Simulation summary

F5 Li1 Rb1 Tl1 in C2/c; r2SCAN meta-GGA; hole mass (at 5° from the normal to the bc plane): 4.9 m_e; hole mass (along b): 15 m_e
Cl2 Li4 O1 in I4/mmm; r2SCAN meta-GGA; hole mass (in the ab plane): 3.2 m_e; hole mass (along c): 5.8 m_e
Ba2InGaO5 in Cmc21; r2SCAN meta-GGA; hole mass (along c): 3.1 m_e; hole mass (along a): 5.8 m_e; hole mass (along b): 16 m_e
La2 Mg1 O6 Ru1 in R-3; r2SCAN meta-GGA; hole mass (in the ab plane): 8.5 m_e; hole mass (along c): 2.3 m_e